First-principles data

| compound | symmetry | case | method | remark | result | observed |
|---|---|---|---|---|---|---|
| In$_3$V$_4$ | P6/mmm | - | DFT-PBEsol | not the ground state; doubtful | volume 17 Å³ per atom | - |
| Rh$_2$Y$_2$Mg | Immm | at a pressure of 6 GPa | DFT-r2SCAN | - | longest distance from Rh to its first shell of neighbours 3.149 Å; change in volume -5.398 % | - |
| BiCsN | C2/m | (010) plane strained biaxially by +1% | AM05 | - | density of states within about 0.2 eV of the Fermi level 0.604 states/eV per atom | - |
| Zn$_4$SrSi$_3$ | P4/mmm | - | r2SCAN+SOC | - | volume 18 Å³ per atom | - |
| Mg$_2$Rb$_2$AsSb | P4mm | - | DFT-PBEsol | - | volume 31 Å³ per atom | - |
| ScGaRb$_2$O$_4$ | P2/m | - | vdW-DF3-opt1 | - | volume 14 Å³ per atom | - |
| SnZrVSe$_6$ | R3 | - | rVV10 | - | shear modulus (Hill average) 16.29 GPa; Young's modulus (Hill average) 42.19 GPa; elastic constant C11 82.76 GPa; elastic constant C12 32.73 GPa; elastic constant C13 16.94 GPa; elastic constant C33 38.77 GPa | - |
| AcAgOTe | P4/nmm | - | DFT-HSE06 | - | volume 24 Å³ per atom | - |
| SnSi3O8 | P2/m | - | HSE06+BSE | - | refractive index at 589 nm with excitons 1.844 | - |
| Fe$_4$Nb | I4/mmm | - | PET-OMat-S (machine-learned potential) | - | volume 13 Å³ per atom | - |
| Pb$_2$Ge$_2$STe$_3$ | R3m | +3.6% (0001) biaxial strain, out-of-plane dimension fixed | HLE17 | - | theoretical smallest direct gap 1.469 eV | - |
| SnIn$_6$ZnN$_8$ | P$\bar{4}$2m | - | PET-OMat-S (machine-learned potential) | - | bulk modulus 119 GPa | - |
| PdNb$_3$ | Pm$\bar{3}$n | - | DFT-PBEsol | without LO-TO splitting | top optical phonon 242 cm⁻¹ | - |
| CdZnLi$_2$Rb$_2$Se$_4$ | C222 | - | DFT-r2SCAN | without LO-TO splitting | top optical phonon 371 cm⁻¹ | - |
| Ir$_4$CaSrGe$_4$ | Cmmm | - | MACE-MPA-0 (machine-learned potential) | - | lowest optical phonon at the zone centre (negative if imaginary) 72.10 cm⁻¹ | - |
| B2 GaCo | - | - | DFT-r2SCAN | - | energy of formation -0.2 eV per atom | formation enthalpy = -71 kJ/mol, or -0.37 eV/atom (B2) |
| NaK$_2$P | F$\bar{4}$3m | - | DFT-PBEsol | - | volume 26 Å³ per atom | - |
| CdSiN$_2$ | I$\bar{4}$2d | - | r2SCAN+D4 | - | theoretical smallest direct gap 2.770 eV | - |
| ZnMgTi$_2$Sc$_4$N$_2$ | I4/mmm | - | DFT-r2SCAN | - | volume 16 Å³ per atom | - |
| RuNbZr | I4mm | - | HISS | - | theoretical band gap 0.0 eV | - |
| Ga9NAs8 | P31m | +2.4% biaxial strain in the (10-10) plane, other dimensions held | r2SCAN+rVV10 | - | energy relative to the unstrained cell 13.89 meV/atom; mean in-plane stress, positive in tension 4.239 GPa | - |
| GaSiO$_3$ | P$\bar{3}$1m | - | DFT-HSE06 | - | theoretical band gap 5.4 eV | - |
| CdZnPbBeS$_4$ | I$\bar{4}$ | - | WC | - | volume 22 Å³ per atom | - |
| MgCN$_2$ | R$\bar{3}$m | -1% [0001] uniaxial strain | DFT (LDA) | - | volume 10 Å³ per atom | - |
| Ta2HfMoP4 | P3m1 | - | r2SCAN+SOC | - | energy of formation -1.0 eV per atom | - |
| Ti$_2$Hf$_2$CN$_3$ | Cmmm | - | DFT-HSE06 | doubtful: it includes the strain energy of another functional's geometry | energy of formation -1.6 eV per atom | - |
| RhNi2Zn3 | P4/mmm | - | DFT-r2SCAN | - | resistivity times mean free path, ρλ (along c) 20.98 10⁻¹⁶ Ω m² | - |
| AlSc$_2$N$_3$ | Immm | at a pressure of 6 GPa | BEEF-vdW | - | volume 10 Å³ per atom | - |
| Hf3Mn2Pd | P4/mmm | - | DFT-PBEsol | without LO-TO splitting | top optical phonon 246 cm⁻¹ | - |
| Ir$_4$YMg | F$\bar{4}$3m | - | DFT-r2SCAN | - | density 14.26 g/cm³; mean distance to the nearest neighbour 2.774 Å; lattice constant a 7.435 Å; mean distance from the Ir site to its 6 nearest neighbours 2.629 Å | - |
| PdSeO$_3$ | P2$_1$/m | (001) plane strained biaxially by -1.6% | rVV10 | without LO-TO splitting | top optical phonon 701 cm⁻¹ | - |
| GaLa$_2$Si$_2$ | P4/mbm | lattice parameters set to Y$_2$GaSi$_2$ values | DFT-PBEsol | - | resistivity from phonons at 300 K (in the basal plane) 66.53 μΩ cm; resistivity from phonons at 300 K (along c) 33.59 μΩ cm; electron-phonon coupling constant λ 0.530; electrons' mean free path at 300 K 4.997 nm | - |